Simulation summary

At the r2SCAN+rVV10 level, the (100) surface of FeIr2Rh (I4/mmm) (5.7 Å film) shows a surface energy of 3.29 J/m2.

At the rev-vdW-DF2 level, the (001) surface plane of Ba$_{2}$CuO$_{4}$ (I4/mmm, tetragonal) (t$_{film}$ = 19.1 Å) (remark: doubtful: it includes the strain energy of another functional's geometry) shows a surface energy of 0.50 J/m2.

According to HSE06, the (100) surface of Zr2Co2Al (P4/mbm) (13.7 Å film) (remark: doubtful: it includes the strain energy of another functional's geometry) has a surface energy of 2.04 J/m2.

At the MACE-MPA-0 (machine-learned potential) level, the (10-10) surface of GdAgSi (P-62m) (12.1 Å film) shows a surface energy of 1.41 J/m2.

At the PBEsol level, the (11$\bar{2}$0) surface plane of GaSiO$_{3}$ (P$\bar{3}$1m, trigonal) (t$_{film}$ = 7.0 Å) shows a surface energy of 1.22 J/m2.

According to LDA, the (100) surface of TiCo5 (Cmmm) (7.0 Å film) (remark: doubtful: it includes the strain energy of another functional's geometry) has a surface energy of 3.22 J/m2.

At the HSE12s level, the (100) surface plane of MgNi$_{2}$Si$_{2}$ (I4/mmm, tetragonal) (t$_{film}$ = 11.4 Å) (remark: doubtful: it includes the strain energy of another functional's geometry) shows a surface energy of 1.35 J/m2.

At the HSE06 level, the (110) surface plane of Y$_{2}$CoZn (P4/mmm, tetragonal) (t$_{film}$ = 9.6 Å) (remark: doubtful: it includes the strain energy of another functional's geometry) shows a surface energy of 1.32 J/m2.

According to PBEsol+D3, the (010) surface plane of Cd$_{5}$SSe$_{2}$Te$_{2}$ (Cm, monoclinic) (t$_{film}$ = 8.8 Å) (remark: doubtful: it includes the strain energy of another functional's geometry) has a surface energy of 0.46 J/m2.

According to HSEsol, the (110) surface plane of CaLa$_{5}$ (P4/mmm, tetragonal) (t$_{film}$ = 7.7 Å) (remark: doubtful: it includes the strain energy of another functional's geometry) has a surface energy of 0.73 J/m2.

At the MACE-MPA-0 (machine-learned potential) level, the (001) surface plane of B19 VPt (t$_{film}$ = 14.2 Å) shows a surface energy of 1.83 J/m2.

According to SevenNet-0 (machine-learned potential), the (010) surface plane of CeCoC$_{2}$ (Cc, monoclinic) (t$_{film}$ = 13.0 Å) has a surface energy of 1.28 J/m2.

According to SevenNet-0 (machine-learned potential), the (10$\bar{1}$0) surface plane of β-diniobium carbide (t$_{film}$ = 15.6 Å) has a surface energy of 2.39 J/m2.

At the r2SCAN level, the (010) surface plane of MnZnF$_{4}$ (P2$_{1}$/c, monoclinic) (t$_{film}$ = 4.8 Å) (remark: not the ground state) shows a surface energy of 0.64 J/m2.

At the PET-OMAD-S (machine-learned potential) level, the (0001) surface of Au3ZnSn3 (R-3) (11.5 Å film) shows a surface energy of 0.34 J/m2.

At the AM05 level, the (0001) surface plane of MnNi$_{3}$ (P6$_{3}$/mmc, hexagonal) (t$_{film}$ = 4.0 Å) (remark: doubtful: it includes the strain energy of another functional's geometry) shows a surface energy of 2.65 J/m2.

According to HSE06, the (100) surface plane of Ba$_{2}$ThS$_{6}$ (P4$_{2}$/nmc, tetragonal) (t$_{film}$ = 8.2 Å) has a surface energy of 0.48 J/m2.

According to PBEsol, the (010) surface plane of InAlN$_{2}$ (Pna2$_{1}$, orthorhombic) (t$_{film}$ = 10.0 Å) has a surface energy of 1.90 J/m2.

According to PBEsol, the (100) surface of In4SbSe3 (I4/mmm) (8.8 Å film) has a surface energy of 0.35 J/m2.

At the MACE-MPA-0 (machine-learned potential) level, the (101) surface plane of U$_{2}$N$_{2}$Te (I4/mmm, tetragonal) (t$_{film}$ = 11.0 Å) shows a surface energy of 1.10 J/m2.

According to r2SCAN, the (010) surface of Au3In5Sn (Imm2) (13.9 Å film) has a surface energy of 0.65 J/m2.

According to PBEsol+SOC, the (110) surface plane of TiMnRuSn (F$\bar{4}$3m, cubic) (t$_{film}$ = 4.3 Å) (remark: doubtful) has a surface energy of 1.77 J/m2.

According to vdW-DF3-opt2, the (001) surface plane of ZrCuSi (Pnma, orthorhombic) (t$_{film}$ = 14.4 Å) (remark: doubtful: it includes the strain energy of another functional's geometry) has a surface energy of 2.53 J/m2.

At the PBEsol+SOC level, the (110) surface plane of MgMnRhPt (F$\bar{4}$3m, cubic) (t$_{film}$ = 4.3 Å) shows a surface energy of 1.70 J/m2.